Simulation summary

L11 NiCu (space group R-3m), (11-20) surface, 6.2 Å film | EAM (force field) | surface energy γ 2.8 J m-2
AlIn₂P₂Sb (100) surface (space group No. 44), 10.5 Å film | MACE-MPA-0 (machine-learned potential) | surface energy γ 0.5 J m-2
Mn-Co compound MnCo (space group No. 221), (110) facet, 9.9 Å film | MEAM (force field) | surface energy γ 1.8 J m-2
Pt-Al compound PtAl (space group No. 123), (110) facet, 13.7 Å film | WC (remark: doubtful: it includes the strain energy of another functional's geometry) | surface energy γ 1.1 J m-2
CuPt-ordered GaAs₀.₅Sb₀.₅ (11-20) surface (space group No. 160), 4.2 Å film | DFT (PBE) | surface energy γ 0.4 J m-2
Rh-Co compound RhCo (space group No. 187), (11-20) facet, 6.6 Å film | DFT (PBE) | surface energy γ 2.3 J m-2
YAgPb (space group P-62m), (10-10) surface, 6.5 Å film | PET-OMat-S (machine-learned potential) | surface energy γ 1.0 J m-2
V-Fe-Co compound VFe₂Co (space group No. 123), (110) facet, 8.1 Å film | MACE-MPA-0 (machine-learned potential) | surface energy γ 2.5 J m-2
indium aluminum gallium nitride In₃Al₂GaN₆ (space group No. 8), (010) facet, 10.0 Å film | PBE+D3 (remark: doubtful: it includes the strain energy of another functional's geometry) | surface energy γ 1.7 J m-2
rock salt lead monotelluride (001) surface (space group No. 225), 16.1 Å film | DFT (PBEsol) | surface energy γ 0.2 J m-2
Zn6SSe5 (space group Cm), (010) surface, 12.1 Å film | PET-OMAD-S (machine-learned potential) | surface energy γ 0.4 J m-2
CuPt-ordered InAlP2 (space group R3m), (11-20) surface, 8.0 Å film | DFT-LDA (remark: doubtful: it includes the strain energy of another functional's geometry) | surface energy γ 0.9 J m-2
hafnium tin sulfide HfSnS₄ (space group No. 4), (100) facet, 18.6 Å film | PET-OMAD-S (machine-learned potential) | surface energy γ 0.5 J m-2
CoPdOSe (11-20) surface (space group No. 160), 7.9 Å film | DFT-LDA (remark: doubtful: it includes the strain energy of another functional's geometry) | surface energy γ 0.7 J m-2
NiAgCu4 (space group Cm), (010) surface, 7.4 Å film | DFT (PBE) | surface energy γ 1.4 J m-2
dihafnium sulfide (10-10) surface (space group No. 194), 8.8 Å film | DFT (PBEsol) (remark: doubtful: it includes the strain energy of another functional's geometry) | surface energy γ 2.3 J m-2